tetragonal W₄Cu [I4/m] by GGA-PBEsol -> volume 15 Å³/atom
orthorhombic TiTa₂C₂ [Immm] by HSE12s -> volume 13 Å³/atom